First-principles data

The reaction CF3C2H4SH → C3H4F3S* + H* (by S-H scission, with the H going to the surface's N) on bare TiN(100) (1.16 nm² cell) was studied in r²SCAN+rVV10, where its d_TS(H–N) of the bond formed in the reaction equals 1.51 Å, its d_TS(S–H) of the bond cleaved in the reaction equals 1.52 Å and its lower bound on the saddle-point imaginary frequency equals 587 1/cm.
Within r²SCAN+rVV10, the reaction C4H4N* + H* → pyrrole at a full inhibitor layer of pyrrole (bound by pyrrole + OH* → C4H4N* + H2O; 2.7 per nm²) on amorphous Al2O3 film surface with an areal OH density of 7.2/nm² (1.11 nm² surface unit cell) (remark: one patch of a glass that a learned potential made; the slab has a lower form) is found to have a d_TS(H–N) of the bond formed in the reaction of 1.30 Å, a d_TS(O–H) of the bond cleaved in the reaction of 1.20 Å, a d_TS(N–Al) of the bond cleaved in the reaction of 2.20 Å, a lower bound on the saddle-point imaginary frequency of 949 1/cm and a ZPE correction to E_a of -0.13 eV.